DFT results

[DFT (PBEsol)] C1 N3 Ti4 (010) surface (C2/m), slab thickness = 6.0 Å: surface energy = 3.26 J/m²
[r2SCAN+rVV10] LaRhGe3 (I4mm), (100) surface, 8.8 Å film (remark: doubtful: it includes the strain energy of another functional's geometry): surface energy = 1.25 J/m²
[SCAN] C2 Mg1 (001) surface (I4/mmm), slab thickness = 14.1 Å (remark: doubtful: it includes the strain energy of another functional's geometry): surface energy = 1.13 J/m²
[optB86b-vdW+U] O3 Sn1 Zn1 (100) surface (C2/m), slab thickness = 12.6 Å (remark: doubtful: it includes the strain energy of another functional's geometry): surface energy = 0.88 J/m²
[DFT (PBEsol)] KF (Fm-3m), (110) surface, 20.6 Å film: surface energy = 0.42 J/m²
[WC] Mo1 Nb1 (100) surface (Cmmm), slab thickness = 11.3 Å (remark: doubtful: it includes the strain energy of another functional's geometry): surface energy = 3.37 J/m²
[LDA (VWN)] ε-Cu3Sn (Pmmn), (100) surface, 4.3 Å film (remark: doubtful: it includes the strain energy of another functional's geometry): surface energy = 1.29 J/m²
[DFT (PBE)] IrMn (P4/mmm), (110) surface, 3.7 Å film (remark: doubtful: it includes the strain energy of another functional's geometry): surface energy = 2.60 J/m²
[DFT (PBEsol)] Co1 Fe2 Mn1 (110) surface (P4mm), slab thickness = 7.9 Å: surface energy = 2.96 J/m²
[DFT (PBE)] In1 P1 (110) surface, slab thickness = 4.2 Å: surface energy = 0.47 J/m² [experiment: surface energy = 0.86 J/m² ((110) face, fracture surface energy)]
[DFT (PBE)] Ge4 Pt1 (101) surface (P4/nbm), slab thickness = 5.7 Å (remark: doubtful: it includes the strain energy of another functional's geometry): surface energy = 0.59 J/m²
[DFT (PBE)] CsCl-type LiPb (110) surface, slab thickness = 12.4 Å (remark: doubtful: it includes the strain energy of another functional's geometry): surface energy = 0.42 J/m²
[DFT (PBEsol)] Ti3CN2 (Immm), (010) surface, 6.3 Å film: surface energy = 1.59 J/m²
[optB86b-vdW] B1 CdO (001) surface, slab thickness = 9.6 Å (remark: doubtful: it includes the strain energy of another functional's geometry): surface energy = 0.88 J/m² [experiment: CdO (Fm-3m): mean surface energy = 0.5 J/m² (rough surface enthalpy from heat of dissolution of powder, heat of solution calorimetry)]
[DFT (PBEsol)] MgZnO2 (R3m), (11-20) surface, 4.8 Å film: surface energy = 1.27 J/m²
[PET-OMat-S (machine-learned potential)] GaAl2As3 (I-4m2), (100) surface, 4.0 Å film: surface energy = 0.53 J/m²
[DFT (PBE)] GaAl2P3 (P3m1), (11-20) surface, 3.9 Å film (remark: doubtful: it includes the strain energy of another functional's geometry): surface energy = 0.67 J/m²
[DFT (r2SCAN)] Ba1 Cd2 P2 (10-11) surface (P-3m1), slab thickness = 6.9 Å: surface energy = 0.42 J/m²
[DFT (PBE)] Ba1 Sr1 (010) surface (Cmmm), slab thickness = 10.1 Å (remark: doubtful: it includes the strain energy of another functional's geometry): surface energy = 0.34 J/m²
[SevenNet-0 (machine-learned potential)] Al2 As3 Ga3 Sb2 (100) surface (I-4m2), slab thickness = 8.4 Å: surface energy = 0.46 J/m²
[DFT (PBEsol)] Cd1 Mn1 Se1 Te1 (11-20) surface (R3m), slab thickness = 6.5 Å (remark: not the ground state): surface energy = 0.35 J/m²
[DFT (PBE)] oP10-FeB4 (010) surface, slab thickness = 5.3 Å (remark: doubtful: it includes the strain energy of another functional's geometry): surface energy = 3.70 J/m²
[rSCAN] NaCl-type LiH (110) surface, slab thickness = 9.8 Å (remark: doubtful: it includes the strain energy of another functional's geometry): surface energy = 0.79 J/m²
[SevenNet-0 (machine-learned potential)] chalcopyrite ZnSnP2 (110) surface (I-42d), slab thickness = 4.0 Å: surface energy = 0.45 J/m²
[revPBE] Ag3 Pd1 (100) surface (I4/mmm), slab thickness = 4.1 Å (remark: doubtful: it includes the strain energy of another functional's geometry): surface energy = 0.84 J/m²
[revPBE] Al1 As1 In1 P1 (11-20) surface (P3m1), slab thickness = 10.3 Å (remark: doubtful: it includes the strain energy of another functional's geometry): surface energy = 0.42 J/m²
[DFT (PBEsol)] MnVP2 (Pmn21), (010) surface, 15.8 Å film (remark: doubtful): surface energy = 2.72 J/m²
[PET-MAD-S 1.6 (machine-learned potential)] orthorhombic perovskite SrZrO3 (001) surface (Pnma), slab thickness = 5.8 Å: surface energy = 1.25 J/m²
[PET-MAD-S 1.6+D3(BJ) (machine-learned potential)] Hg1 Se1 Te1 Zn1 (11-20) surface (R3m), slab thickness = 8.6 Å: surface energy = 0.27 J/m²
[EAM (force field)] Ag1 Co1 (10-10) surface (R-3m), slab thickness = 6.3 Å: surface energy = 1.20 J/m²
[DFT (PBEsol)] B2 TiZn (110) surface (Pm-3m), slab thickness = 4.4 Å: surface energy = 1.97 J/m²
[DFT (PBE)] rock salt PbSe (110) surface (Fm-3m), slab thickness = 10.8 Å (remark: doubtful: it includes the strain energy of another functional's geometry): surface energy = 0.40 J/m²